Simulation summary

With r²SCAN, we obtain for monoclinic ScNi3Na4O8 (C2/m) (remark: the magnetic order is undecided) a total magnetic moment per atom of 0.19 μB/atom.